Simulation summary

Crystal  System  Functional  Remark  Stable charge state at the a-Si₃N₄ VBM [e]  Thermodynamically stable charge state for EF at the a-Si₃N₄ CBM [e]
a Si dangling bond (backed by two N and one O) near the interface of SiO2 on Si3N4  0.7 Å into the amorphous Si3N4 from interface 2  DFT-r2SCAN  one site in one model; shallow levels aren't counted; its depth differs with its charge  1  -1
near-interfacial V_N in an amorphous Al₂O₃/Si₃N₄ bilayer, both layers amorphous  site with 2 Al and 2 Si neighbors in amorphous Si₃N₄, 0.2 Å away from interface 2  DFT-r2SCAN  one site in one model; shallow levels aren't counted; the defect moves or rebonds away from this site; includes a wider rearrangement of the stack  3  -1